Simulation summary

Si$_{2}$BP (I$\bar{4}$2d)
functional: HSE
calculated bandgap: 0.95 eV

Nd2HgO4 (C2/m)
functional: HSE
remark: 4f levels left out
calculated bandgap: 3.76 eV

SrNa$_{2}$AsH (P4/mmm)
functional: HSE
calculated bandgap: 1.07 eV

NiAgLi$_{2}$Cl$_{6}$ (P1)
functional: HSE
calculated bandgap: 1.31 eV

C24H16N8O12 (P-1)
functional: HSE
calculated bandgap: 3.03 eV

Bi$_{2}$Ba$_{6}$PS (P2$_{1}$/c)
functional: HSE
calculated bandgap: 0.00 eV

ZnNi$_{12}$Ti$_{3}$ (P4/mmm)
functional: r²SCAN
calculated bandgap: 0.00 eV

Zn5SeS4 (P3m1)
functional: HSE
calculated bandgap: 2.74 eV

CsSiP$_{2}$O$_{7}$F (P2$_{1}$)
functional: HSE
calculated bandgap: 7.27 eV

Os$_{2}$U (Fd$\bar{3}$m)
functional: r²SCAN
calculated bandgap: 0.00 eV

CeTl$_{2}$KOF$_{5}$ (I4mm)
functional: r²SCAN
calculated bandgap: 2.66 eV

MgTmNaCl$_{6}$ (P$\bar{3}$1c)
functional: HSE
remark: 4f levels left out
calculated bandgap: 6.71 eV

MgK$_{2}$Si$_{4}$O$_{10}$ (P$\bar{1}$)
functional: HSE
calculated bandgap: 6.16 eV

MnCa$_{6}$P$_{5}$ (P6$_{3}$/mcm)
functional: HSE
calculated bandgap: 0.00 eV

CrTlCs$_{2}$I$_{6}$ (Fm$\bar{3}$m)
functional: HSE
calculated bandgap: 1.88 eV

Rb2SbBr5 (I4mm)
functional: r²SCAN+rVV10
calculated bandgap: 2.83 eV